Computed values

rev-vdW-DF2 on r2SCAN+rVV10 geometries predicts that the reaction Ti-O + NH3 → Ti-NH2 + H-O of one molecule with one Ti-O bond in SrTiO3 (amorphous) (at one 1.83 Å bond picked as typical, with the attacked Ti bonded to 5 O, and the leaving O to 2 Ti and 2 Sr at angles of 90°, 94° and 129° to the bond) (remark: not checked against measurements; a learned potential made the glass; other bonds change too; the search is unsure in glasses with a metal) has an energy of the molecule beside the bond before it reacts (relative to the free gas and the empty glass) of 0.84 eV.

r²SCAN gives Mg at the coincidence interface of Ru(0001) with N-terminated WC-type TaN(0001) (one solute atom per 1.01 nm², matched at 16:13 surface cells, rotated by 13.9°, TaN strained by 2.2% and 2.2%) (remark: this method missed its lab check; an idealized interface, with no sites tried inside the TaN; the fracture surfaces are metastable) a Rice-Wang change in the work of separation per solute atom (negative if embrittling) (solute on the Ru fracture surface) of 0.59 eV and a change in the work of separation per area (solute on the Ru fracture surface) of 0.09 J/m².

r²SCAN gives an O atom (bonded to 3 In and 1 Zn; 3.46 Å from the defect) at an O vacancy with one H 3.3 Å away (charge -1; as H on metal; the missing O was bonded to 3 In and 1 Zn; the metals nearest to the vacant site are In at 1.8 Å, In at 1.9 Å, In at 2.0 Å, In at 3.4 Å and In at 3.5 Å) in amorphous In-Zn oxide (In:Zn = 2:1) (remark: not checked against measurements; a learned potential made the glass; metals trap two of the electrons, and in HSE06 such forms are almost never as stable as charge +1; without the cell's charged background, about 0.2 eV higher per unit of positive charge; with the core hole its sign may differ) an initial-state O 1s binding-energy shift (relative to its element's mean in the defect-free film) of -0.23 eV and an initial-state O 1s binding-energy shift (relative to the same atom without the defect) of 0.07 eV.

r2SCAN-D4//ωB97X-D3(BJ) gives the pre-reactive complex for the protonolysis reaction TaI5 + H2O2 → Ta(OOH)I4 + HI in the gas phase (singlet) (remark: not checked against measurements) an enthalpy at 298 K relative to the separated reactants of -59.3 kJ/mol.

PBEsol ΔSCF on r2SCAN+rVV10 geometries gives an N atom (bonded to 2 H and N, and to Zr of the surface; donating an H bond to O) of intact adsorbed N2H4 on clean monoclinic ZrO2(-111) slab (coverage 0.75 per nm²) (remark: not checked against measurements) a core-level N 1s binding-energy shift (relative to N bonded to 2 H and N in gaseous N2H4) of 0.25 eV.

RPBE//r2SCAN+rVV10 predicts that initially bare Si(100), with buckled dimers (p(2×2)), after adsorbing 8.5 I per nm² (1.18 nm² cell) (remark: a rebuilt layer, which a real surface needn't reach; r2SCAN+rVV10 missed its lab check on level shifts) has a shift of the vacuum level from the unmodified surface (against the potential deep in the slab) of 0.39 eV.

rev-vdW-DF2 gives one Sn atom adsorbed on a monolayer of h-BN (remark: the same calculation in r2SCAN+rVV10 missed its lab check on barriers) a hopping diffusion barrier in the easiest direction of 0.195 eV.

rev-vdW-DF2 predicts that SiH3 on silicon-terminated tetragonal MoSi2(112) with a pre-existing C6H6 coverage of 1.8 per nm² (1.65 nm² cell) (remark: this method missed its lab check on clean surfaces; an adsorbed state may be short-lived) has a formation energy (against SiH4(g) and H2(g)) of -0.60 eV.

optB88-vdW//rev-vdW-DF2 predicts that SiH3SiH2 on Si-precovered (11.8 nm⁻²), Si-terminated TaSi2(10-12) (1.53 nm² cell) (remark: the same calculation in rev-vdW-DF2 missed its lab check on clean surfaces) has a formation energy (against SiH4(g) and H2(g)) of -0.99 eV.

r²SCAN predicts that layered hexagonal (held flat) Zn0.67Mg0.33O with Al on 8.33% of the cation sites and compensating vacancies on 4.17% of the cation sites (stress-free, one quasi-random Zn26Mg16Al4O48 cell) (remark: not checked against measurements) has an energy relative to the wurtzite phase of 15.0 meV per formula unit.

HISS gives a singly H-occupied O vacancy in amorphous In2O3 (150-atom supercells) (7 sampled sites that can trap electrons, Fermi level at the conduction band minimum) (remark: a learned potential made the glass; not checked against measurements) a share of sites whose stable charge is +1 of 100 %.

ωB97X-D3(BJ) predicts that an intermediate minimum on the potential energy surface for the gas-phase ligand exchange TaHF4 + BH3 → TaH2F3 + BH2F (singlet, with both the old and the new bonds) has a Ta-F distance (bond that the reaction breaks) of 2.08 Å, a Ta-F Mayer bond order (bond that the reaction breaks) of 0.50, a B-H distance (bond that the reaction breaks) of 1.31 Å, a B-H Mayer bond order (bond that the reaction breaks) of 0.50, a Ta-H distance (bond that the reaction forms) of 1.94 Å and a Ta-H Mayer bond order (bond that the reaction forms) of 0.46.

r2SCAN+rVV10 gives a shorted capacitor of polar (Pca21) Hf0.5Zr0.5O2 (001) between O-ended RuO2(100) electrodes (8 cation planes thick, ordered alloy, rutile RuO2 strained to fit the film, abrupt single-domain model, polarization counted from cubic fluorite, with 1/2 N added for each outermost cation at its top interface, at the bottom electrode) (remark: this method missed its lab check; sensitive to spin; includes any change in the interface's bonding) a change in the electron barrier on polarization switching (pointing away from the electrode minus toward it) of 1.65 eV and an effective screening length of 0.168 Å.

r2SCAN+rVV10 predicts that the etch step (*P)2(*PH)InCl → the surface without it + InCl(g) (InCl leaving; once the site has reacted with 1 HCl) on clean InP(110) slab (1.47 nm² cell) has a zero-point correction to the reaction energy (to the separated products) of -0.06 eV.

r²SCAN gives a Zn atom (bonded to 3 O and 1 H; to 4 O without the defect; 1.99 Å from the defect) at an O vacancy holding two H (charge +2; as one H on metal and a hydroxyl; the missing O was bonded to 1 In, 2 Ga and 1 Zn; nearest metals Ga at 1.7 Å, Zn at 2.0 Å, In at 2.2 Å, Ga at 2.9 Å and In at 3.8 Å) in amorphous In-Ga-Zn-O (In:Ga:Zn = 2:1:1) (remark: such values missed their lab check; a learned potential made the glass) a quadrupole coupling C_Q of ⁶⁷Zn of 37.7 MHz and a field-gradient asymmetry η of 0.36.

r²SCAN gives Ca on Y's site next to N on O's site in cubic Y2O3 (space group Ia-3) (charge +1, C1 symmetry, local vibrational mode: the only one, mainly a stretch of O-N) (remark: its lab check passed, but had no case like this) an isotope shift of the harmonic wavenumber (¹⁵N in place of ¹⁴N at the defect's N) of -18.0 cm-1 and an isotope shift of the harmonic wavenumber (¹⁸O in place of ¹⁶O at an O 1.40 Å from the defect's N) of -24.3 cm-1.

transition-state theory on RPBE with r2SCAN+rVV10's prefactor gives an isolated Sn adatom at the B-type step (triangular microfacet) on Ag(111) (remark: the same calculation in r2SCAN+rVV10 missed its lab check on barriers; the adatom is metastable, as it's lower once it enters or rearranges the surface) a rate per path of descending the step by a hop (25 °C) of 9700 s⁻¹, a rate per path of descending the step by a hop (100 °C) of 410000 s⁻¹, a rate per path of descending the step by a hop (250 °C) of 2.9e+07 s⁻¹ and a rate per path of descending the step by a hop (400 °C) of 3.1e+08 s⁻¹.

r2SCAN ΔSCF on r2SCAN+rVV10 geometries predicts that a Cl atom (bonded to Zn of the surface) of reacted Si2Cl6 (split into Cl5Si2 (on O) and Cl (on Zn)) on hydroxylated wurtzite ZnO(0001), with 5.6 bridging OH per nm² (coverage 0.92 per nm²) (remark: not checked against measurements; the slab has an unscreened polarization field; other products may be lower) has a core-level Cl 2p3/2 binding-energy shift (relative to Cl bonded to Si in gaseous Si2Cl6) of -4.94 eV, an initial-state part of the Cl 2p3/2 shift (relative to Cl bonded to Si in gaseous Si2Cl6) of -3.32 eV and a final-state (screening) part of the Cl 2p3/2 shift (relative to Cl bonded to Si in gaseous Si2Cl6) of -1.62 eV.

rev-vdW-DF2//r2SCAN+rVV10 predicts that the reaction Hf(NMe2)2* + F* + Ga(NMe2)3(g) → Hf(NMe2)3* + GaF(NMe2)2(g) at a top Hf atom (originally bonded to 6 F) on a-HfF4 (1.39 nm² cell) (remark: not checked against measurements; a state may be metastable; one site of one small amorphous model) has a reaction energy of the ligand's uptake of 0.43 eV.

harmonic transition-state theory on optB88-vdW//rev-vdW-DF2 predicts that the reaction CHCCHC* → CCHCC* + H* on Si-terminated HfSi(210) (axes b < c < a) (remark: the same calculation in rev-vdW-DF2 missed its lab check on barriers) has a log10 of the forward rate constant in s⁻¹ (200 °C) of 2.2, a log10 of the forward rate constant in s⁻¹ (300 °C) of 4.2, a log10 of the forward rate constant in s⁻¹ (400 °C) of 5.6 and a log10 of the backward rate constant in s⁻¹ (300 °C, per site at unit coverages) of 8.1.

HSE06 gives the sulfur-vacancy pair (S_{P}–Va_{Ga}) in zinc blende GaP (space group F-43m, no. 216) (in its lowest form at each charge) (remark: it may have changed its form; not checked against measurements) a transition level above the valence band top at -2% biaxial strain in the (001) plane in the most favourable orientation (-1/-2) of 0.830 eV.

HSE06 predicts that the titanium-vacancy pair (Ti_{Hf}–Va_{Hf}) in zircon-type HfO4Si (charge -1, spin 1/2, about C1 symmetry, nucleus: O with 1 Si at 1.63 Å and 2 Hf at 2.11 to 2.33 Å, 2.69 Å from the atom with the most spin) (remark: this charge is never the stable one) has a principal ¹⁷O hyperfine value (smallest in size) of -1.19 MHz, a principal ¹⁷O hyperfine value (middle in size) of -1.34 MHz, a principal ¹⁷O hyperfine value (largest in size) of -22.6 MHz and a core-polarization part of the isotropic ¹⁷O hyperfine coupling of 5.63 MHz.

rev-vdW-DF2//r2SCAN+rVV10 predicts that the etch step (*N)3SiF + H(g) → (*N)2SiHF + *N• (H• breaking the Si-N back bond, from the Si side) on amorphous Si3N4 terminated with 4.3 F atoms and 4.3 NH groups per nm² (at a site with one Si that starts bonded to F at 1.58, N at 1.73, N at 1.77 and N at 1.80 Å, whose 1.80 Å bond breaks, 1.16 nm² cell) (remark: not checked against measurements; one patch of a glass that a learned potential made; one site of one small amorphous model; the surface is metastable, as it has a lower form) has an adsorption energy before reaction (negative if bound) of -0.27 eV.

ωB97X-D3(BJ) gives the transition state for the gas-phase ligand-exchange reaction Ti(C2H5)Cl3 + Zn(C2H5)2 → Ti(C2H5)2Cl2 + Zn(C2H5)Cl (singlet path) a magnitude of the imaginary frequency of 27 cm-1, a Ti-Zn distance (additional bond between the two reactants) of 2.80 Å, a Ti-Zn Mayer bond order (additional bond between the two reactants) of 0.17 and a total Hirshfeld charge on the first reactant's atoms of -0.15 e.